DFT results

r2SCAN on HSE06 geometries run on alpha-quartz SiO2 (P3221), Al on Si's site next to As on Si's site, charge +1, spin 1/2, about C1 symmetry, nucleus: O with 1 Si at 1.60 Å and 1 Al at 1.68 Å, 2.77 Å from the atom with the most spin (remark: HSE06, which gave the structure, may spread the hole too far) finished: ¹⁷O CQ = -2.73 MHz, N↑ − N↓ in the atom's Voronoi cell = 0.114 electrons
HSE06 run on monoclinic hafnium oxide (P21/c, No. 14), ruthenium in an interstitial position (Ru_i), charge +2, spin 1, about Ci symmetry, nucleus: O with 4 Hf at 2.18 to 2.29 Å, 2.64 Å from the atom with the most spin, mean of 2 alike (remark: the ground state is unsure; the sign means little, as η is near 1) finished: ¹⁷O CQ = 1.34 MHz, EFG asymmetry parameter η = 0.92